Computed values

1. Σ = 9 (114) grain boundary in W with solute F in interstitial void 1: DFT (r2SCAN) excess volume per unit area 0.672 Å, specific resistance AR 1.843 fΩ m²
2. Cu Σ13(510) grain boundary: LDA (CP2K, on a learned potential's structure, grid ry: 600, mesh ang: 28, transmission mesh ang: 130) specific resistance AR 0.112 fΩ m²
3. oxygen on a monolayer of Rh on Au(111) at +1% strain: HSE06 (VASP) O chemisorption energy at 1/4 ML -3.43 eV, incremental adsorption energy of O from 1/4 to 1/2 ML coverage -2.59 eV, Φ(1/4 ML) − Φ(clean) -0.03 eV
4. AlH insertion into H₃C-SiH₃: CCSD(T) (PySCF, basis: cc-pV(T+d)Z) energy barrier of the insertion reaction 134.42 kJ mol⁻¹
5. B_Si in layer 1 of the a-Ti₀.₅₀(Si,Ge)0.50/Si₀.₅Ge₀.₅ contact (wide sample 9, site 1, coordination: 1 Ti, 1 Ge, 3 Si): HSE06 with spin–orbit coupling segregation energy with respect to a bulk site -0.52 eV, change in electron barrier height (ΔΦB,n) 0.036 eV
6. P_Si in the film at the a-Ti₀.₅₀Si₀.₅₀/Si interface (sample 1, site 8, neighbors: 7 Ti, 1 Si): HSE06 with spin–orbit coupling segregation energy with respect to a bulk site -1.78 eV, change in electron barrier height (ΔΦB,n) 0.028 eV
7. a Σ3(112) grain boundary in Ir with F in hole 1: r²SCAN (CP2K, on a learned potential's structure, mesh ang: 28, transmission mesh ang: 130) specific resistance AR 0.764 fΩ m²
8. Si diffusion at the SiO₂/Si(110) interface via the O–Si⁴⁺–O path (model A, hop around site 8, ∠Si–O–Si = 129° and 153°): r²SCAN (VASP, relaxed, arrangements: 3) E_f (relative to the atom in c-Si) 3.75 eV
9. Ga_Si at the a-Ti₀.₆₂(Si,Ge)0.38/Si₀.₅Ge₀.₅ interface (sample 3, plane 3, site 1, coordinated by 4 Si): DFT (r2SCAN) excess volume introduced by the dopant 0.823 Å^3, residual energy E_res after removing the dopant 0.00035 eV, magnitude of the residual volume change after removing the dopant 0.11 Å^3
10. As_Ge in the film at the a-Ti₀.₅₀Ge₀.₅₀/Ge interface (sample 2, site 7, neighbors: 4 Ti, 1 Ge): HSE06 with spin–orbit coupling segregation energy with respect to a bulk site -1.55 eV, change in electron barrier height (ΔΦB,n) 0.015 eV
11. O adlayer formed by exposing a monolayer of Rh on Ir(111) to 30 langmuir of O₂ at 200 K: r²SCAN (VASP) differential O adsorption energy at the final coverage -1.69 eV, mean Ead of atomic oxygen -1.91 eV
12. As for Si in the film (site 1, with 2 Ti and 4 Si as neighbours) at a contact of amorphous Ti0.50Si0.50 on Si, sample 6: HSE06 with spin–orbit coupling segregation energy with respect to a bulk site -0.57 eV, change in electron barrier height (ΔΦB,n) -0.176 eV
13. Σ13(134) Mo grain boundary with O at interstitial site 1: r²SCAN (VASP, on a learned potential's structure, cutoff ev: 450, grain ang: 14, mesh ang: 32, relaxed ang: 10, semicore: True) segregation energy per defect -2.33 eV
14. Σ5(310) boundary in molybdenum with O in interstice 1, C in interstice 3 and another O replacing the tightly packed host atom: r²SCAN (our DFT code, on a learned potential's structure) specific resistance AR 2.923 fΩ m²
15. Si-doped Ir Σ11(113) GB (tight substitutional site): r²SCAN (our DFT code, on a learned potential's structure, grain ang: 16, mesh ang: 40, relaxed ang: 11) segregation energy per defect -0.37 eV
16. O hopping along Si⁰-Si¹⁺-O at a Si(110)/SiO2 interface, model G (entry 50: Si-Si 2.38 Å, Si-O-Si 150°) at +1.0% strain: hybrid DFT (HSE06) E_f (relative to the atom in c-Si) -0.92 eV
17. Ge diffusion via CH₂–Si⁴⁺–CH₂ (CH₂ on O sites) around site 6 in Si(110)/SiO₂ interface model D (∠Si–O–Si = 127° and 123°): HSE06 (CP2K, on relaxed structures, mesh: 1, spin orbit: False) energy barrier for the hop 0.34 eV
18. In-doped a-Ti₀.₅₀(Si,Ge)0.50/Si₀.₅Ge₀.₅ contact stack (wide sample 4, dopant occupying Ge site 11 in the film, next to 4 Ti, 2 Ge and 1 Si): DFT (r2SCAN) excess volume introduced by the dopant 6.16 Å^3, residual energy E_res after removing the dopant 0.00099 eV, magnitude of the residual volume change after removing the dopant 0.21 Å^3
19. O-covered Ru(0001) prepared by dosing 1.38 L of O₂ at 350 K: kinetic Monte Carlo on BEEF-vdW (VASP) O adatom coverage 0.29 ML
20. 2-fold supercell of the Σ7(123) GB in Mo with S_i in void 1 and O_Mo at the tight site: PET-MAD (a learned potential, grain ang: 16, relaxed ang: 11) segregation energy per defect -1.93 eV, grain boundary formation energy 0.0800 J m⁻², excess volume per unit area 0.661 Å
21. F diffusion via the O–Si⁴⁺–O path in amorphous SiO₂ (q = -1, model E, site 33, ∠Si–O–Si = 121°, 164°): r²SCAN (CP2K, on a learned potential's structure) energy barrier for the hop 2.41 eV
22. H diffusion step along Si(0)–Si(II)–O at the model A (001) Si–SiO₂ interface strained by +1.0% (entry 12, 2.33 Å Si–Si bond, 138° Si–O–Si angle, total charge +1): HSE06 (VASP, on relaxed structures, arrangements: 3) reaction energy of the hop -0.09 eV
23. O on Cu/Cu/Ni(111) (ε = +6%): RPA (VASP) O adsorption energy (θ = 1/2 → 1 ML) 0.91 eV
24. Σ13(320) Cu grain boundary with S at interstitial site 1: r²SCAN (VASP, on a learned potential's structure, cutoff ev: 450, mesh ang: 32) segregation energy per defect -1.09 eV
25. a (10-13) grain boundary in Ru with C in hole 1 and O in hole 2 and C in hole 3: PET-MAD (a learned potential) segregation energy per defect -0.58 eV, excess volume per unit area 0.845 Å
26. P_Si defect with 1 Ge and 3 Si in its coordination shell at site 1 in plane 3 of the Si₀.₅Ge₀.₅/a-Ti₀.₅₀(Si,Ge)0.50 junction (wide sample 10): r²SCAN (VASP, unrelaxed, k points: 3) segregation energy with respect to a bulk site -0.71 eV, change in electron barrier height (ΔΦB,n) -0.328 eV
27. (CH₂)_O–Si⁴⁺–(CH₂)_O hop of O at the +7.0%-strained Si(001)–SiO₂ interface (model A, around no. 10, θ(Si–O–Si) = 134°, 118°): HSE06 (CP2K, on relaxed structures, auxiliary basis: admm-tz2p) reaction energy of the hop -0.410 eV
28. Ru (10-15) GB with O_i (site 1) + C_Ru (loose site) + S_Ru (tight site): r²SCAN (CP2K, on a learned potential's structure, mesh ang: 28, transmission mesh ang: 130) specific resistance AR 0.947 fΩ m²
29. Ru (10-13) grain boundary with co-segregated S (interstitial position 1) and O (interstitial position 3): DFT (r2SCAN) excess volume per unit area 0.965 Å, specific resistance AR 0.722 fΩ m²
30. S_Si defect with 1 Ge and 3 Si in its coordination shell at site 3 in plane 5 of the Si₀.₅Ge₀.₅/a-Ti₀.₅₀(Si,Ge)0.50 junction (wide sample 3): HSE06 (VASP, unrelaxed) segregation energy with respect to a bulk site -0.77 eV, change in electron barrier height (ΔΦB,n) -0.797 eV
31. Ru (10-12) grain boundary with C at interstitial site 3: r²SCAN (our DFT code, on a learned potential's structure, mesh ang: 32) segregation energy per defect -0.0500 eV
32. InCl insertion into H₃Si-SiH₃: MP2 (PySCF, basis: jun-cc-pV(Q+d)Z) singlet-triplet energy gap ΔEST of the attacker 347.29 kJ mol⁻¹